compound & space group & system & theory & IP [eV] \\
\hline
VHfTaO6 & P42nm & (100) surface, 9.5 Å film & DFT (r2SCAN) & 5.3 \\